Computed values

We ran GGA-PBEsol on FeNi4 (I4/m, tetragonal) and found that its bulk modulus is 224 GPa.

We ran MACE-MPA-0 (machine-learned potential) on Ba4PtTeI2 (P2/m) and found that its bulk modulus is 15 GPa.